First-principles data

crystal & space group & case & method & E$_{surf}$ [J/m^2] \\
\hline
Fe$_{2}$AsP & P2$_{1}$/m & (101) face & GGA-PBEsol & 1.63 \\
Na$_{2}$MgSc$_{2}$Te$_{5}$ & P3m1 & (01-13) face & r2SCAN+rVV10 & 0.55 \\